Calculated properties

Calculations on Mn(Si) in stannite-type Cu₂HgSiTe₄ (site fraction 1/4) with DFT (r2SCAN) yield a substitution energy of -0.43 eV.
Calculations on the (001) surface of MnNi2 (I41/amd) (5.4 Å film) with DFT (PBEsol) yield a work function of 4.85 eV.
With DFT (PBEsol), we obtain for the (110) facet of MgTaRh₂ intermetallic (P4/mmm, no. 123) (slab thickness = 6.4 Å) an average distance from each atom to its closest neighbor of 2.643 Å, a slab thickness between the outermost nuclei of 4.711 Å and a minimum interatomic distance of 2.545 Å.
With DFT (r2SCAN), we obtain for lithium neptunium oxide (Li₄NpO₅) (I4/m, no. 87) an atomic volume of 9.8 A^3/atom.
Calculations on Cu(Zn) (4-fold site) in lanthanum zinc nitride (LaZn₃N₃) (P6₃/mmc, no. 194) (site fraction 1/18) with DD-r2SCANH yield a calculated highest occupied to lowest unoccupied eigenvalue gap of 0.000 eV.
With hybrid DFT (HSE06), we obtain for SrNiSiN (P4/nmm) (remark: doubtful: it includes the strain energy of another functional's geometry) an E_f of -0.79 eV atom⁻¹.
With BEEF-vdW, we obtain for the (11-20) facet of Sr₂NiCu intermetallic (R3m, no. 160) (slab thickness = 8.3 Å) (remark: doubtful: it includes the strain energy of another functional's geometry) a surface energy per unit area of 0.65 J/m².
With HSE03, we obtain for Ga(In) (6-fold site) in calcium manganese indium selenide (CaMnIn₄Se₈) (R3m, no. 160) (site fraction 1/8) a highest spin magnetic moment among all atomic sites of 4.493 μ_B.
With DFT (r2SCAN), we obtain for Si(Ge) (site 3 of 3) in scandium manganese germanide (ScMn₆Ge₆) (P6/mmm, no. 191) (site fraction 1/18) a substitution energy of -0.11 eV.
Calculations on Zn(Cu) in 2H-CuAlO₂ (site fraction 1/8) with BEEF-vdW (remark: doubtful: it includes the strain energy of another functional's geometry) yield a substitution energy of 0.70 eV.
Calculations on Te(Bi) (site 1 of 2) in bismuth sulfide (BiS₂) (C2/m, no. 12) (site fraction 1/12) with rVV10 yield a substitution energy of 1.71 eV.
With hybrid DFT (HSE06), we obtain for an ultrathin sheet of Pt₂S₃Se a calculated largest gap near EF of 2.433 eV and a calculated highest occupied to lowest unoccupied eigenvalue gap of 2.433 eV.
With AM05, we obtain for Sn substituting for As (next to 4 Al) in GaAl3PAs3 (Amm2) (1 in 18) (remark: doubtful: it includes the strain energy of another functional's geometry) a substitution energy of 2.57 eV.
With DFT (r2SCAN), we obtain for Zn(Ni) in TiNiAl₅ intermetallic (P4/mmm, no. 123) (site fraction 1/4) a unit-cell parameter a of 4.073 Å, a unit-cell parameter c of 6.528 Å, a mean distance between the dopant and its 8 nearest neighbours of 2.505 Å and a relative change in mean atomic volume of 1.724 %.
Calculations on Sc₂Co₃Ga intermetallic (P6₃/mmc, no. 194) with hybrid DFT (HSE06) yield a calculated energy gap of 0.00 eV.
Calculations on a neutral N interstitial in Rh3Cu5 (R-3m) (32-atom cell, Rh-rich) with PET-OMAD-S (machine-learned potential) yield a ΔEf of 0.50 eV.
Calculations on Pb₃TeO₄I₂ (Amm2, no. 38) with HISS+SOC yield a calculated energy gap of 2.49 eV.
With rev-vdW-DF2, we obtain for indium lanthanum selenide (InLaSe₃) (P2₁/m, no. 11) an average electron effective mass of 0.19 m_e.
Calculations on K₃RbCu₂Au₂Cl₄Br₈ (P-4m2, no. 115) with MACE-MPA-0+D3(BJ) (machine-learned potential) (remark: doubtful: the cell and its end members may not have kept one structure) yield an energy relative to the composition-weighted average of Rb₂CuAuCl₂Br₄ and K₂CuAuCl₂Br₄ in their I4/mmm forms of 0.113 meV atom⁻¹.
Calculations on the (11-20) facet of potassium gadolinium sulfide (KGdS₂) (R-3m, no. 166) (slab thickness = 8.1 Å) with DFT (r2SCAN) yield an E_vac − E_CBM of 2.13 eV.
Calculations on Znᵢ[0] in CdZn₇S₆Te₂ (P3m1, no. 156) (vs. pure elements, 48 atoms/cell) with r2SCAN+rVV10+SOC (remark: doubtful: it includes the strain energy of another functional's geometry) yield a ΔEf of 2.30 eV.
Calculations on N substituting for S (next to 2 Mn and 1 Ni) in MnNiS4 (Imma) (12.5% N) with DFT (r2SCAN) (remark: not the ground state) yield an electronic DOS in a window of about ±0.4 eV centered on the Fermi energy of 0.289 states/eV per atom, a spin polarization near the Fermi level of 10.88 % and a total spin moment per cell of 4.784 μ_B.
With MACE-MPA-0 (machine-learned potential), we obtain for a neutral Se vacancy (site 2 of 4) in NbWMo2Se8 (Imm2) (24-atom cell, from the pure elements) (remark: doubtful: it includes the strain energy of another functional's geometry) a ΔEf of 2.52 eV.
Calculations on PdAuNiSn₂ intermetallic (P3m1, no. 156) with MACE-MPA-0 (machine-learned potential) (remark: without LO-TO splitting) yield a highest optical phonon frequency at Γ of 197 cm⁻¹.
With PBE0, we obtain for V(Cd)[0] (site 1 of 6) in Cd₆ZnS₂Se₅ (R3m, no. 160) (calculated in a cell of 42 atoms) a calculated highest occupied to lowest unoccupied eigenvalue gap of 0.000 eV.
With DFT (PBEsol), we obtain for the (10-10) surface of Y3AsS2 (P-3m1) (3.4 Å film) a surface energy per unit area of 1.31 J/m².
Calculations on the (110) facet of nickel aluminum germanide (NiAlGe) (F-43m, no. 216) (slab thickness = 9.9 Å) with DFT (PBEsol) (remark: doubtful) yield an electronic DOS in a window of about ±0.2 eV centered on the Fermi energy of 0.350 states/eV per atom.
Calculations on nickel vanadium sulfide (NiV₂S₄) (P-1, no. 2) with DFT (r2SCAN) yield an electronic DOS in a window of about ±0.4 eV centered on the Fermi energy of 0.664 states/eV per atom.
With r2SCAN+SOC, we obtain for Pd(In)[0] (next to 6 In, 6 Pd and 1 Pt) in PtPd₃In₄ intermetallic (R3, no. 146) (calculated in a cell of 32 atoms) an electronic DOS in a window of about ±0.4 eV centered on the Fermi energy of 0.380 states/eV per atom.
Calculations on Ga3Al2P2Sb3 (Cm) with PET-OMat-S (machine-learned potential) yield an E_f of -0.26 eV atom⁻¹.
With DFT (r2SCAN), we obtain for Ge(As) in InAl₂As₂Sb (I-4m2, no. 119) (site fraction 1/10) a unit-cell parameter a of 4.227 Å, a unit-cell parameter c of 18.01 Å, a mean distance between the dopant and its 4 nearest neighbours of 2.539 Å and a relative change in mean atomic volume of 0.178 %.
Calculations on CoNi3Cu2 (P3m1) with hybrid DFT (HSE06) yield an electronic DOS in a window of about ±0.2 eV centered on the Fermi energy of 0.282 states/eV per atom and a spin polarization near the Fermi level of -25.64 %.